First-principles data

With r2SCAN, for the best-conducting or the mean polarisation, we obtain for CaPdPtGe2 (I-4m2) (remark: above a zero of ε1 at 2.51 eV that is too damped to count) an E_pl of the lowest plasmon mode (best-conducting or average polarization) of 15.09 eV.
With r2SCAN, for the best-conducting or the mean polarisation, we obtain for ThSi2-type YSi2 (I41/amd) an E_pl of the lowest plasmon mode (best-conducting or average polarization) of 15.90 eV.